Simulation summary

In2GaBNP3 in P1; r2SCAN meta-GGA; formation energy -0.24 eV per atom
PtNi2Ga in I-4m2; HSE06 hybrid DFT (remark: doubtful: it includes the strain energy of another functional's geometry); formation energy -0.38 eV per atom
BaAu3Ge in I4mm; r2SCAN+SOC (remark: doubtful: it includes the strain energy of another functional's geometry); formation energy -0.56 eV per atom
SnSiGe2 in Imm2; HSE06 hybrid DFT (remark: doubtful: it includes the strain energy of another functional's geometry); formation energy 0.08 eV per atom
Ba3AlInO6 in Cmcm; r2SCAN meta-GGA; formation energy -2.77 eV per atom
YTi2Al4 in I4/mmm; r2SCAN+SOC; formation energy -0.48 eV per atom
WMo3P6SbAs in Cm; GAM; formation energy -0.07 eV per atom
Ti2Co3Al in Cmmm; N12 (remark: doubtful: it includes the strain energy of another functional's geometry); formation energy -0.51 eV per atom
Sc3RhNi2 in P4/mmm; r2SCAN+rVV10; formation energy -0.67 eV per atom
KCuS in Pnma; DFT (PBEsol); formation energy -0.73 eV per atom
CuZn3Ga in Cmcm; r2SCAN meta-GGA; formation energy -0.02 eV per atom
Pb2CdS3 in Imm2; r2SCAN meta-GGA; formation energy -0.69 eV per atom